Computed values

trigonal Hf2Ti2SSe7 (P3m1), S_Se (q = 0) defect (site 5 of 7), 36-atom cell
functional: optB88-vdW
density of states within about 0.4 eV of the Fermi level: 0.278 states/eV per atom

triclinic W2Si10C11N (P1)
functional: HISS
density of states within about 0.4 eV of the Fermi level: 0.190 states/eV per atom

tetragonal YRh2As2 (P4/nmm), V_Rh (q = 0) defect (5-fold site), 30-atom cell
functional: r2SCAN-L
density of states within about 0.4 eV of the Fermi level: 0.546 states/eV per atom

monoclinic HfTi4C2N3 (C2/m)
functional: r²SCAN
density of states within about 0.4 eV of the Fermi level: 0.319 states/eV per atom

tetragonal ZrW4O12 (I4/mmm), Nb_W defect, 1 in 8
functional: PBEsol
density of states within about 0.4 eV of the Fermi level: 0.249 states/eV per atom

hexagonal CrRu3 (P63/mmc)
functional: PBEsol
density of states within about 0.4 eV of the Fermi level: 1.064 states/eV per atom
shear modulus (Hill average): 181.1 GPa
Young's modulus (Hill average): 458.6 GPa
elastic constant C11: 556.9 GPa
elastic constant C12: 210.3 GPa
elastic constant C13: 198.0 GPa

Ti5Ni5Ge6 (Pm), neutral Ge-on-Ni antisite (site 2 of 4), 32-atom cell
functional: r2SCAN+rVV10
density of states within about 0.4 eV of the Fermi level: 0.563 states/eV per atom

triclinic Sr2Ni2As2N (P-1)
functional: HSE06
density of states within about 0.4 eV of the Fermi level: 0.428 states/eV per atom

orthorhombic Ti2MoC3 (Pnma), Hf_Ti defect (site 1 of 2), 1 in 16
functional: PBEsol
density of states within about 0.4 eV of the Fermi level: 0.341 states/eV per atom

monoclinic Mo2V2S3Se5 (Pm), Ta_V defect (site 2 of 2), 1 in 4
functional: LDA
density of states within about 0.4 eV of the Fermi level: 0.556 states/eV per atom

tetragonal ZrIrPt2 (P4/mmm), Hf_Zr defect, 1 in 8
functional: SG4
density of states within about 0.4 eV of the Fermi level: 0.533 states/eV per atom

cubic ScTaRuIr (F-43m), Ru_Sc (q = 0) defect, 32-atom cell
functional: optB88-vdW
density of states within about 0.4 eV of the Fermi level: 0.710 states/eV per atom

trigonal TaPtS2Se2 (P3m1), Nb_Ta defect, 1 in 4
functional: LDA
density of states within about 0.4 eV of the Fermi level: 0.325 states/eV per atom

tetragonal FePtPdCu (I-4m2), Pd_Pt (q = 0) defect, 32-atom cell
functional: mBEEF
density of states within about 0.4 eV of the Fermi level: 0.430 states/eV per atom
spin polarisation near the Fermi level: -39.47 %
net spin moment of the cell: 31.85 μB
largest spin moment on one atom: 3.419 μB

trigonal Co2Ga3 (P-3m1), Ga_i (q = 0) defect, 30-atom cell
functional: WC
density of states within about 0.4 eV of the Fermi level: 0.623 states/eV per atom

Mn3Co8Si5 (Pm-3m)
functional: r2SCAN+rVV10
density of states within about 0.4 eV of the Fermi level: 0.228 states/eV per atom
spin polarisation near the Fermi level: 88.48 %
largest spin moment on one atom: 3.268 μB